Nb₅Au₂ (I4/mmm) by r2SCAN-L => calculated band gap 0.00 eV
rock-salt CaO (Fm-3m), -2.4% biaxial strain in the (110) plane by HLE17 => calculated band gap 4.42 eV [measured: unstrained CaO (NaCl type, Fm-3m): band gap 7.0 eV (approximate value)]